HSE06 hybrid DFT gives C on Ga's site near the interface of SiO2 on the polar faces of GaN (3.7 Å into the GaN from interface 1, the Ga face, (0001), of GaN against SiO2) (remark: one site in one model; shallow levels aren't counted) a stable charge with the Fermi level at the VBM of GaN of 2 e and a stable charge with the Fermi level at the CBM of GaN of -1 e.
TASK gives N-vacancy defect near the interface between Si3N4 and GaN(1-100) (at a depth of 1.3 Å in amorphous Si3N4 from interface 2, 3-fold coordinated by Si) (remark: one site in one model; shallow levels aren't counted; the defect moves or rebonds away from this site) a stable charge with the Fermi level at the VBM of GaN of 3 e and a stable charge with the Fermi level at the CBM of GaN of 1 e.